With DFT-r2SCAN, we obtain for HfPuLiS4 [Imma] a computed band gap of 0.11 eV.
With DFT-r2SCAN, we obtain for Al2Sr2TlF11 [I4/mmm] a computed minimum direct band gap with spin-orbit coupling of 6.06 eV.